HSE06 gives LaPdIn₃ (I4mm) a computed band gap of 0.00 eV.